DFT results

r²SCAN+D3(BJ) run on GeH3Cl (Cmc21), under 6 GPa pressure (remark: without LO-TO splitting) finished: highest zone-center phonon frequency = 2322 cm⁻¹